With optB88-vdW//r²SCAN+rVV10, we obtain for the reaction MoO2(acac)2 → MoO2(acac)* + acac* (MoO2(acac)2 = bis(acetylacetonato)dioxomolybdenum) on bare copper(111) (surface cell area 1.48 nm²) (remark: not checked against measurements) an energy change from isolated reactants to adsorbed products, surface annealed of -1.01 eV.
With optB88-vdW//r²SCAN+rVV10, we obtain for RuO4 adsorbed on a full inhibitor layer of hexanethiol (bound by HexSH → C6H13S* + ½ H2; 5.6 per nm²) on clean (100)-oriented TiN surface (surface cell area 1.78 nm²) (remark: not checked against measurements) a molecular ΔE_ads (negative for binding) of -0.59 eV.
With optB88-vdW//r²SCAN+rVV10, we obtain for the reaction Si-H* + MoCl5 → Si-Cl* + MoHCl4 at a full inhibitor layer of butanethiol (bound by BuSH + NH2* → C4H9S* + NH3; 3.4 per nm²) on 2×1 reconstruction of Si(100) with one NH2 and one H coadsorbed on each dimer and NH2 at the same end of every dimer in a row (surface cell area 1.18 nm²) (remark: not checked against measurements) a reaction energy to the adsorbed products, relative to the separated reactants of -0.73 eV and a reaction energy to the fully separated products, referenced to the separated reactants of 0.45 eV.
Calculations on the reaction Ru(C6H6)(chd·H)* + H2 → Ru(chd·H)(H2)* + C6H6 (with the co-reactant's H-H bond parted) on a-HfO2 (6.7 OH/nm²) bearing O-Ru(C6H6)(chd·H)* formed by O-H* + Ru(C6H6)(chd) → O-Ru(C6H6)(chd·H)* (surface cell area 1.19 nm²) with r²SCAN+rVV10 (remark: not checked against measurements; a structure isn't fully relaxed; one patch of a glass that a learned potential made) yield a reaction energy to the adsorbed products, relative to the separated reactants of -0.53 eV, a reaction energy to the fully separated products, referenced to the separated reactants of 0.26 eV and a product desorption energy of 0.80 eV.
Calculations on the reaction Hf(MeCp)2Me(OMe) → Hf(MeCp)2(OMe)* + Me* (Hf(MeCp)2Me(OMe) = methoxo(methyl)bis(methylcyclopentadienyl)hafnium) on H-terminated Ru(0001) with one H atom in every fcc hollow (surface cell area 1.01 nm²) with RPBE//r²SCAN+rVV10 (remark: not checked against measurements) yield a reaction energy to the adsorbed products, relative to the separated reactants of 1.89 eV.
Calculations on the reaction [C8H17S]* + HfCp(NMe2)3 → NMe2* + [C8H17S]Hf(C5H5)(NMe2)2 (HfCp(NMe2)3 = (cyclopentadienyl)tris(dimethylamido)hafnium) at a full inhibitor layer of 1-octanethiol (bound by OctSH → C8H17S* + ½ H2; 6.1 per nm²), less one molecule per cell, on bare tungsten(110) (cell footprint 1.48 nm², gas pressure set to 10 Pa) with transition-state theory on r²SCAN+rVV10 (remark: not checked against measurements; an inhibitor lifts off the surface, over an unknown barrier; from a constrained structure, not a true saddle; with estimated vibrations) yield a log10 of the first-order pre-exponential factor for reaction of the adsorbed species in s⁻¹ at 250 °C of 8.2 and a log10[k(250 °C)/s⁻¹] for the adsorbed precursor state reacting of -53.3.
With transition-state theory on rev-vdW-DF2//r²SCAN+rVV10, we obtain for the reaction O-H* + Y(MeCp)3 → O-Y(MeCp)2* + MeCpH (Y(MeCp)3 = tris(methylcyclopentadienyl)yttrium) at a full inhibitor layer of (dimethylamino)trimethylsilane (bound by SiMe3(NMe2) + H* → SiC3H9* + C2H7N; 2.8 per nm²) on amorphous SiO2 surface bearing 4.1 OH groups per nm² (cell footprint 1.45 nm², gas pressure set to 10 Pa) (remark: not checked against measurements; a product has no bond to the surface, and might desorb; a spectator ligand has slipped on or left its metal; one patch of a glass that a learned potential made; other bonds change too; the slab has a lower form; with estimated vibrations) a log10(k_−1/s⁻¹) for the reverse step at 250 °C of 6.8.
Calculations on tris(acetylacetonato)ruthenium adsorbed on amorphous Al2O3 surface bearing 7.2 OH groups per nm² (surface cell area 2.22 nm²) with transition-state theory on rev-vdW-DF2//r²SCAN+rVV10 (remark: not checked against measurements; a lower, reacted state exists; one patch of a glass that a learned potential made; the slab has a lower form) yield a k_B T² d ln k_des/dT for molecular desorption at 250 °C of 1.31 eV, a lg(k_des/s⁻¹), molecular desorption, T = 150 °C of 6.0, a lg(k_des/s⁻¹), molecular desorption, T = 250 °C of 9.0, a lg(k_des/s⁻¹), molecular desorption, T = 350 °C of 11.0 and a lg(k_des/s⁻¹), molecular desorption, T = 450 °C of 12.4.
With r²SCAN+rVV10, we obtain for the reaction MoCl5 → MoCl4* + Cl* at a full inhibitor layer of butylphosphonic acid (bound by BuPO3H2 → PC4H10O3* + H*; 2.8 per nm²) on wurtzite-structure (B4) CoO(0001) with 5.7 bridging OH per nm², standing in for the native oxide of cobalt (surface cell area 1.40 nm²) (remark: not checked against measurements; a product has no bond to the surface, and might desorb; other bonds change too) a reaction energy to the adsorbed products, relative to the separated reactants of -2.13 eV.
With r²SCAN+rVV10, we obtain for HfCl4 adsorbed on a full inhibitor layer of pyridine (bound by pyridine → pyridine*; 1.9 per nm²) on disordered RuO2 layer on Ru(0001), with 3.8 OH per nm² (a model of ruthenium's native oxide) (1.57 nm² cell) (remark: not checked against measurements; one patch of a glass that a learned potential made; the reference layer relaxed to a lower form) a molecular ΔE_ads (negative for binding) of -2.95 eV.
With transition-state theory on optB88-vdW//r²SCAN+rVV10, we obtain for the reaction [C8H17O3P]H* + MoCl5 → [C8H17O3P]MoCl4* + HCl at a full inhibitor layer of octylphosphonic acid (bound by OctPO3H2 → PC8H18O3* + ½ H2; 5.9 per nm²), less one molecule per cell, on bare molybdenum(110) (cell footprint 1.54 nm², gas pressure set to 10 Pa) (remark: not checked against measurements; a higher saddle may lie on the way; each molecule is taken to wait as the bound ion; from a constrained structure, not a true saddle; the reference layer relaxed to a lower form; with estimated vibrations) a log10 of the reaction probability at 400 °C of -6.5.
With r²SCAN+rVV10, we obtain for the reaction Ru(EtCp)* + H2 → RuH(EtCp)* + H* (with that H on an atom that held the fragment) on Cu2O(100) with 5.6 bridging OH per nm² (a model of copper's native oxide), carrying the product of O-H* + Ru(EtCp)(NC4H4) → O-Ru(EtCp)* + pyrrole (surface cell area 1.43 nm²) (remark: the precursor's own reaction is doubtful) a product-state length of the newly formed H–O bond of 0.97 angstrom and a product-state length of the newly formed Ru–H bond of 1.68 angstrom.